Formula & Symmetry & System & Method & Substitutional energy [eV] \\
\hline
defect chalcopyrite zinc gallium telluride & - & Pb on the Ga site ($\mathrm{Pb_{Ga}}$) (site 1 of 2), 1 in 10 & PET-OMAD-S (machine-learned potential) & 1.07 \\
titanium(III) nitride & I4/mmm & Cl on the N site ($\mathrm{Cl_{N}}$), under -1% of biaxial strain in the (001) plane, 1 in 16 & GGA-PBEsol & 4.59 \\